DFT results

Hf2TiCrC4 in C2/m, (010) surface, 4.7 Å film | DFT-PBEsol | magnetic moment 0.00 μB/atom
(100) Ga1 N1 Sr1 surface in P4/nmm, 9.4 Å thin film | DFT-PBEsol | DOS within ~0.2 eV of EF 0.240 states/eV per atom